Simulation summary

Within TM, trigonal BaSi$_{2}$ (P$\bar{3}$m1) (pressure: 0.5 GPa) is found to have a N(E) within ~0.2 eV of E$_{F}$ of 0.406 states/eV per atom and a ⟨v$_{F}$⟩ of 5.813 10⁵ m/s.
HfZrMoPd (P4mm) was studied in WC, where its N(E) within ~0.2 eV of E$_{F}$ equals 0.671 states/eV per atom and its ⟨v$_{F}$⟩ equals 3.869 10⁵ m/s.
Within LDA (VWN), PtTe (R-3m) (-2.4% uniaxial strain along [1-100]) is found to have a N(E) within ~0.2 eV of E$_{F}$ of 0.471 states/eV per atom and a ⟨v$_{F}$⟩ of 7.848 10⁵ m/s.
Within HSE06 hybrid DFT, MoGa (Cmcm) is found to have a N(E) within ~0.2 eV of E$_{F}$ of 0.603 states/eV per atom and a ⟨v$_{F}$⟩ of 4.716 10⁵ m/s.
Within r²SCAN+SOC, Sr$_{2}$Mg$_{2}$PdPtSi$_{4}$ (C222) (+0.75% (100) biaxial strain) is found to have a N(E) within ~0.2 eV of E$_{F}$ of 0.307 states/eV per atom, a strain energy of 1.184 meV atom⁻¹ and a half-trace of the in-plane stress tensor (compression negative) of 1.291 GPa.
B1 InSe was studied in TPSS, where its N(E) within ~0.2 eV of E$_{F}$ equals 0.515 states/eV per atom and its ⟨v$_{F}$⟩ equals 8.138 10⁵ m/s.
LaGa$_{2}$Al$_{2}$ (I4/mmm) was studied in DFT (PBEsol), where its N(E) within ~0.2 eV of E$_{F}$ equals 0.417 states/eV per atom, its direction-averaged ω$_{p}$ equals 5.209 eV, its ab-plane unscreened plasma frequency equals 4.804 eV, its Drude ħω_p (c-axis component) equals 5.935 eV, its ρ × λ (directional average) equals 12.90 10⁻¹⁶ Ω m² and its bulk resistivity × MFP, basal plane equals 14.90 10⁻¹⁶ Ω m².
LaAl$_{3}$ (Pm$\bar{3}$m) was studied in vdW-DF2 (remark: doubtful), where its N(E) within ~0.2 eV of E$_{F}$ equals 0.579 states/eV per atom and its ⟨v$_{F}$⟩ equals 5.026 10⁵ m/s.
LaNi$_{3}$Cu$_{2}$ (P6/mmm) was studied in r2SCAN meta-GGA, where its N(E) within ~0.2 eV of E$_{F}$ equals 0.550 states/eV per atom, its direction-averaged ω$_{p}$ equals 3.765 eV, its ab-plane unscreened plasma frequency equals 3.166 eV, its Drude ħω_p (c-axis component) equals 4.742 eV, its ρ × λ (directional average) equals 13.90 10⁻¹⁶ Ω m² and its bulk resistivity × MFP, basal plane equals 16.81 10⁻¹⁶ Ω m².
Within r2SCAN meta-GGA, Ti$_{2}$Ta$_{4}$N$_{3}$ (Cm) is found to have a N(E) within ~0.2 eV of E$_{F}$ of 0.304 states/eV per atom.
Hf$_{2}$W$_{2}$N$_{3}$ (Imm2) was studied in r²SCAN+SOC, where its N(E) within ~0.2 eV of E$_{F}$ equals 0.477 states/eV per atom.
Within HSE06 hybrid DFT, MnFe$_{2}$ZnN (P4/mmm) is found to have a N(E) within ~0.2 eV of E$_{F}$ of 0.273 states/eV per atom, a spin polarization near E$_{F}$ of -58.68 % and a maximum site-projected spin moment of 3.494 Bohr magnetons.